Calculated properties

Crystal	Symmetry	Functional	Remark	Result
HfVGe	I4/mmm, #139	r²SCAN	-	theoretical density 10.17 g/cm³
LiLuGe2O6	P312, #149	r²SCAN	-	calculated bandgap energy 5.01 eV
Y2Pd3Te3	Cc	r2SCAN+rVV10	-	mean atomic volume 25.4 Å³/atom
2H-TaS2	P63/mmc	r2SCAN+rVV10	the magnetic order is undecided	max. atomic moment 0.30 μ_B; abs((N_↑ − N_↓)/(N_↑ + N_↓)) at EF 52 %